r²SCAN gives HfGa2Al(1 1 2) surface (I-4m2) (remark: on (112), next to Hf) a DFT-r2SCAN reaction barrier for CH4 dissociation starting from the free molecule and clean surface of 0.82 eV, an energy barrier for CH4 dissociation from the molecularly adsorbed state (r²SCAN) of 0.96 eV and an E_TS(CH4 dissociation, r²SCAN) of 0.82 eV.
r²SCAN gives MgIn14TcO24 (P-1) a volume of 12.9 Å3/atom.